Simulation summary

Formula & Space group & Case & Method & Result \\
\hline
NbMoS3Se & P3m1 & - & LDA & density of electronic states g(E) within roughly 0.2 eV on either side of the Fermi level 0.440 states/eV per atom \\
rhombohedral MnSnSe3 & R3, no. 146 & - & WC & density of electronic states g(E) within roughly 0.2 eV on either side of the Fermi level 0.417 states/eV per atom; spin polarisation near the Fermi level 14.48 %; largest on-site spin moment 4.064 Bohr magnetons \\
cubic RuSi2 & Fm-3m, no. 225 & at the lattice parameters of NiSi2 & PBE & density of electronic states g(E) within roughly 0.2 eV on either side of the Fermi level 0.604 states/eV per atom; mean carrier speed at the Fermi energy 6.374 10⁵ m/s \\
MgCNi3 & Pm-3m & - & LDA & density of electronic states g(E) within roughly 0.2 eV on either side of the Fermi level 0.837 states/eV per atom \\